Simulation summary

cubic La$_2$O$_3$ (Ia$\bar{3}$), substitutional Ca on the La site, Wyckoff position 24d, coordinated by 6 O at an average distance of 2.45 Å by DD-RSH-CAM → distance from the Ca atom to its nearest neighbour, O (charge +2) 2.21 Å, displacement of the Ca atom from the lattice site (charge +2) 0.52 Å, distance from the Ca atom to its nearest neighbour, O (charge +1) 2.33 Å, displacement of the Ca atom from the lattice site (charge +1) 0.24 Å, distance from the Ca atom to its nearest neighbour, O (charge -1) 2.45 Å, displacement of the Ca atom from the lattice site (charge -1) 0.02 Å